crystal  case  method  remark  avg. bond-vector change (far from dopants) [angstrom]
substrate-free HfO2 film 6 cation layers thick, cut parallel to the (-111) plane of the monoclinic P21/c crystal  bare, doped with 2 N for O and 1 O vacancy per 44 Å² cell, dopants in the outermost cation layer  r2SCAN+rVV10  not checked against measurements  0.00